{"compound": "oxygen vacancy (V_O) close to the interface between amorphous SiO₂ and amorphous InGaZnO₄", "system": "1.6 Å into the amorphous SiO2 from interface 1, at a site bonded to 2 Si + 1 Zn", "method": "HSE06 hybrid DFT", "remark": "one site in one model; a metastable level; a nearby site is lower; a lower state of another sort isn't counted; this method missed its lab check; includes rebonding", "vertical trap level ET − EV(a-InGaZnO₄) for charge +1 → 0 [eV]": 3.22, "E_relax after vertical transition (+1 → 0) [eV]": 1.90, "vertical trap level ET − EV(a-InGaZnO₄) for charge 0 → +1 [eV]": -0.04, "E_relax after vertical transition (0 → +1) [eV]": 1.36, "offset ΔQ of the potential energy minima in the configuration coordinate diagram, +1/0 [amu^½ Å]": 6.2}
{"compound": "interstitial O near the interface of amorphous HfO2 on amorphous InGaZnO4", "system": "1.8 Å into the amorphous HfO2 from interface 1, bonded to 3 Hf at charge +2, bonded to 1 Ga + 2 Hf + 1 In at charge -2", "method": "HSE06 hybrid DFT", "remark": "one site in one model; a metastable level; the defect moves or rebonds away from this site; this method missed its lab check; includes rebonding", "vertical trap level ET − EV(a-InGaZnO₄) for charge +1 → 0 [eV]": 2.55, "E_relax after vertical transition (+1 → 0) [eV]": 1.43, "offset ΔQ of the potential energy minima in the configuration coordinate diagram, +1/0 [amu^½ Å]": 15.0}
{"compound": "H interstitial near the amorphous Al₂O₃/amorphous InGaZnO₄ interface", "system": "2.1 Å into the amorphous InGaZnO4 from interface 1, bonded to 1 O at charge +1, bonded to 1 Zn at charge -1", "method": "HSE06 hybrid DFT", "remark": "one site in one model; a metastable level; this method missed its lab check; includes rebonding", "vertical trap level ET − EV(a-InGaZnO₄) for charge -1 → 0 [eV]": 0.27, "E_relax after vertical transition (-1 → 0) [eV]": 1.46, "offset ΔQ of the potential energy minima in the configuration coordinate diagram, 0/-1 [amu^½ Å]": 17.7}